At the TASK on r2SCAN geometries level, Zn2SnO4 (P4122) with Ce at 1.5×10²¹ cm⁻³ on 12.5% of Sn sites (periodic array of neutral dopants, at the undoped r2SCAN lattice, no spin-orbit coupling) (remark: not checked against measurements) shows a calculated mean energy of the lowest Ce f level in the gap (above the valence band edge) of 2.43 eV, a calculated bottom of the lowest Ce f level in the gap (above the valence band edge) of 2.43 eV, a calculated top of the lowest Ce f level in the gap (above the valence band edge) of 2.43 eV, a filling of the lowest Ce f level in the gap of 0.0 % and a share on Ce of the lowest Ce f level in the gap of 99 %.